Simulation summary

When an antipolar Pbca ZrO$_{2}$ (211) slab in vacuum (5 cation layers) (indexed on a 10.1 × 5.3 × 5.1 Å cell, with 4 H2O taken up on each face per 91 Å² cell) is calculated with r2SCAN+rVV10 (remark: not checked against measurements), the σ$_{surf}$ along the 7.32 Å cell vector (tension-positive convention) is 2.28 N/m, the surface stress in the in-plane direction orthogonal to the 7.32 Å edge of the surface cell (positive values tensile) is 2.47 N/m and the absolute in-plane shear surface stress parallel to the 7.32 Å cell edge is 0.28 N/m.